Computed values

Crystal & Space group & Method & Result \\
\hline
Ta5Nb2Ru7 & P4/mmm & MACE-MPA-0 (machine-learned potential) & isotropic shear modulus μ (Hill approximation) 61.63 GPa; modulus of elasticity (Hill average) 168.2 GPa; elastic constant C$_{11}$ 318.1 GPa; elastic constant C$_{12}$ 134.8 GPa; elastic constant C$_{13}$ 152.9 GPa; elastic constant C$_{33}$ 343.1 GPa \\
Lu$_2$ScAlO$_6$ & P$\bar{6}$m2 & DFT-LDA & m$_h$* (harmonic average over directions) 1.304 m0 \\